According to optB88-vdW on rev-vdW-DF2 geometries, an ordered monolayer of the carboxylic acid C11H5F17O2 (R-COOH → RCOO* + H*, R = 1H,1H,2H,2H-perfluorodecyl, H* on a surface anion) on alpha-phase Al2O3 with a clean exposed (1-102) plane (3.08 molecules per nm², 3 per cell) (remark: not checked against measurements) has a grafting energy per molecule from the vapour onto the ungrafted surface (favourable when negative) of -4.25 eV.
According to r²SCAN+rVV10 on rev-vdW-DF2 geometries, an ordered monolayer of the sulfonic acid C10H5F17O3S (R-SO3H → RSO3* + H*, R = 1H,1H,2H,2H-perfluorodecyl, H* on a surface anion) on bare wurtzite ZnO(10-10) (2.39 molecules per nm², 2 per cell) (remark: not checked against measurements) has a grafting energy per molecule from the vapour onto the ungrafted surface (favourable when negative) of -3.75 eV.
At the rev-vdW-DF2 level, an ordered monolayer of the alkyne C6H10 (R-C≡CH → RCC* + ½ H2, R = butyl) on adsorbate-free RuAl(110) (3.19 molecules per nm², 2 per cell) (remark: not checked against measurements; r2SCAN+rVV10's magnetism here may be an artefact) shows a grafting energy per molecule from the vapour onto the ungrafted surface (favourable when negative) of -2.42 eV, a grafting energy per unit area from the vapour onto the ungrafted surface (negative = favourable) of -7.7 eV/nm² and a work function Φ of the uncoated substrate of 4.95 eV.
At the r²SCAN+rVV10 on rev-vdW-DF2 geometries level, an ordered monolayer of the carboxylic acid C12H22O2 (R-COOH → RCOO* + ½ H2, R = undec-10-enyl) on clean Ta(110) (4.35 molecules per nm², 1 per cell) (remark: not checked against measurements; a carboxylate has bent over, and binds through its carbon too) shows a grafting energy per molecule from the vapour onto the ungrafted surface (favourable when negative) of -4.53 eV.
At the BEEF-vdW on rev-vdW-DF2 geometries level, an ordered monolayer of the carboxylic acid C5H10O2 (R-COOH → RCOO* + ½ H2, R = butyl) on clean Al(111) (4.15 molecules per nm², 2 per cell) (remark: not checked against measurements; a thicker slab binds a little more weakly) shows a grafting energy per molecule from the vapour onto the ungrafted surface (favourable when negative) of -1.88 eV.
According to rev-vdW-DF2, an ordered monolayer of the carboxylic acid C8H8O2 (R-COOH → RCOO* + ½ H2, R = benzyl) on bare Pt(111) (4.28 molecules per nm², 2 per cell) (remark: not checked against measurements) has a grafting energy per molecule from the vapour onto the ungrafted surface (favourable when negative) of -0.68 eV, a grafting energy per unit area from the vapour onto the ungrafted surface (negative = favourable) of -2.9 eV/nm² and a work function Φ of the uncoated substrate of 5.98 eV.
According to BEEF-vdW on rev-vdW-DF2 geometries, an ordered monolayer of the phosphonic acid C12H27O3P (R-PO(OH)2 → RPO3H* + ½ H2, R = dodecyl) on clean Cu(110) (3.19 molecules per nm², 2 per cell) (remark: not checked against measurements; a thicker slab binds a little more weakly) has a grafting energy per molecule from the vapour onto the ungrafted surface (favourable when negative) of -2.18 eV.
According to BEEF-vdW on rev-vdW-DF2 geometries, an ordered monolayer of the sulfonic acid C6H6O3S (R-SO3H → RSO3* + H*, R = phenyl, H* on a surface anion) on bare SnO2(110) in the rutile structure (2.33 molecules per nm², 1 per cell) (remark: not checked against measurements; sensitive to the slab's thickness) has a grafting energy per molecule from the vapour onto the ungrafted surface (favourable when negative) of -2.78 eV.
According to BEEF-vdW on rev-vdW-DF2 geometries, an ordered monolayer of the phosphonic acid C4H11O3P (R-PO(OH)2 → RPO3* + H2, R = butyl) on clean Ag(111) (3.97 molecules per nm², 2 per cell) (remark: not checked against measurements) has a grafting energy per molecule from the vapour onto the ungrafted surface (favourable when negative) of 0.42 eV and a work function Φ of the uncoated substrate of 4.67 eV.
According to BEEF-vdW on rev-vdW-DF2 geometries, an ordered monolayer of the thiol C11H22S (R-SH → RS* + H*, R = undec-10-enyl, H* on a surface anion) on bare TiO2(110) in the rutile structure (3.49 molecules per nm², 2 per cell) (remark: not checked against measurements; sensitive to the slab's thickness; protons moved, so the layer isn't quite the equation's product) has a grafting energy per molecule from the vapour onto the ungrafted surface (favourable when negative) of -1.18 eV.
According to optB88-vdW on rev-vdW-DF2 geometries, an ordered monolayer of the silanetriol C11H26O4Si (O-H* + R-Si(OH)3 → O-Si(OH)2R* + H2O, R = 11-hydroxyundecyl) on 4H-SiC (0001) bearing a single OH on each uppermost Si atom (3.49 molecules per nm², 2 per cell) (remark: not checked against measurements; on the hexagonally stacked one of this polytype's two terraces; the silanes aren't cross-linked) has a grafting energy per molecule from the vapour onto the ungrafted surface (favourable when negative) of -1.79 eV.
According to optB88-vdW on rev-vdW-DF2 geometries, an ordered monolayer of the phosphonic acid C6H7O3P (R-PO(OH)2 → RPO3H* + ½ H2, R = phenyl) on clean Ni(111) (4.81 molecules per nm², 2 per cell) (remark: not checked against measurements) has a grafting energy per molecule from the vapour onto the ungrafted surface (favourable when negative) of -1.98 eV.